| Compound | Symmetry | Case | Functional | Remark | Result |
|---|---|---|---|---|---|
| rhombohedral Sc₄Ag₂ZnGa(11-20) slab | #166 | 9.5 Å film | HISS | - | density of states within about 0.2 eV of the Fermi level 0.594 states/eV per atom |
| Ta₂Co₃Sn | - | (10-10)-oriented slab, about 13 Å thick (on the ordered crystal's own axes), with Ir for the outermost Co | vdW-DF3-opt2 | - | density of states within about 0.2 eV of the Fermi level 1.208 states/eV per atom |
| orthorhombic Sc₅BiTe₄(010) slab | #71 | 8.8 Å film | LDA | - | density of states within about 0.2 eV of the Fermi level 0.686 states/eV per atom |
| tetragonal MnFe₂Ni₂(110) slab | #123 | 5.2 Å film | GGA-PBEsol | doubtful | density of states within about 0.2 eV of the Fermi level 1.093 states/eV per atom; spin polarisation near the Fermi level -51.32 %; largest spin moment on one atom 3.785 μB |